HSE run on α-quartz SiO2, (Na_{i} + Hf_{Si}) complex, charge 0, spin 1/2, about C1 symmetry, nucleus: Si with 4 O at 1.58 to 1.64 Å, 3.52 Å from the atom with the most spin (remark: this charge is never the stable one; the isotropic part lacks core polarization) finished: principal ²⁹Si hyperfine value (smallest in size) = -6.72 MHz, principal ²⁹Si hyperfine value (middle in size) = -7.11 MHz, principal ²⁹Si hyperfine value (largest in size) = -9.17 MHz
r²SCAN run on orthorhombic HfO2 in Pca21, (O_{i} + Si_{Hf}) complex, charge +1, C1 symmetry, atom: the defect's Si, with 6 O as neighbours finished: on-site force constant (stiffest axis, with all other atoms held) = 35.8 eV/Å², on-site force constant (middle axis, with all other atoms held) = 23.4 eV/Å², on-site force constant (softest axis, with all other atoms held) = 18.3 eV/Å²
rev-vdW-DF2 run on gaseous V(C5H5)2F, from the crystal with space group P2/c, 4 formula units per primitive cell finished: dipole moment = 2.78 D, lowest harmonic wavenumber = 19 cm-1, mean V-F bond length = 1.881 Å, mean V-C bond length = 2.292 Å
ωB97M-V/SMD//B3LYP-D4 run on the aqueous reaction HOCl + H16OSi10 (SMILES O[SiH]1[SiH]2[SiH2][SiH]3[SiH2][SiH]([SiH2]2)[SiH2][SiH]1[SiH2]3) → HCl + H16O2Si10 (SMILES O[Si]1(O)[SiH]2[SiH2][SiH]3[SiH2][SiH]([SiH2]2)[SiH2][SiH]1[SiH2]3), undissociated molecules at 1 mol/L in pure water, no explicit solvent (remark: checked against only a few measurements) finished: Gibbs energy of reaction at 25 °C = -347.6 kJ/mol, electronic energy of reaction = -354.5 kJ/mol
r2SCAN + T-matrix and Boltzmann transport run on β-Si3N4, substitutional vanadium impurity at the Si site, direction-averaged, q = +1, n_def = 1e20 cm⁻³, carrier-phonon scattering not included (remark: this method missed its lab check on dopants that give free carriers; the defect's scattering is probably a little low; this method makes the pure crystal's conductivity far too high; a defect's relative effect may be much too large) finished: reduction of the lattice thermal conductivity at 300 K = 41 %
r²SCAN run on interstitial hydrogen close to the interface between Si3N4 and GaN(1-100), 1.3 Å into the amorphous Si3N4 from interface 2, bonded to 1 N at charge +1, bonded to 1 Si at charge -1, Fermi level at the VBM of GaN, against H2 molecules (remark: one site in one model; not checked against measurements) finished: formation energy (charge -1) = 3.64 eV
HSE06 ΔSCF on r2SCAN geometries run on amorphous In-Ga-Zn oxide (In:Ga:Zn = 1:1:2), Ga atom (with a share of the trapped electrons; neighbours O at 1.87, 1.91 and 1.94 Å; nearest metal Zn at 2.46 Å; 1.51 Å from the defect) at an O vacancy with one H 2.1 Å away (charge -1; as H on metal; the missing O was bonded to 1 Ga and 3 Zn; the metals nearest to the vacant site are Ga at 1.5 Å, Zn at 1.7 Å, Zn at 1.8 Å, Zn at 2.0 Å and Zn at 3.3 Å) (remark: not checked against measurements; a learned potential made the glass; it may ionize in a larger cell; metals trap two of the electrons, and in HSE06 such forms are almost never as stable as charge +1; without the cell's charged background, about 0.2 eV higher per unit of positive charge) finished: core-level Ga 2p binding-energy shift (relative to its element's mean in the defect-free film) = -0.71 eV
r²SCAN run on cubic Si in Fd-3m, cobalt replacing silicon at the Shockley partial of 90° character, Burgers vector 1/6⟨112⟩, line along ⟨110⟩, glide plane (111), core structure: glide set, with the double-period reconstruction, one defect per 15.4 Å of line (remark: this method missed its lab check) finished: binding energy to the dislocation (positive if they attract, Fermi level at mid-gap, charge 0 at the core and -1 in the bulk) = 0.75 eV, binding energy to the dislocation (positive if they attract, charge 0) = 0.65 eV, binding energy to the dislocation (positive if they attract, charge -1) = 0.88 eV